{"formula": "C3Nb4O2", "sg": "R-3m, #166", "xc": "r²SCAN", "crystal density [g cm⁻³]": 6.95, "cohesion energy [eV atom⁻¹]": 7.31, "DOS(EF) [per eV per atom]": 0.319}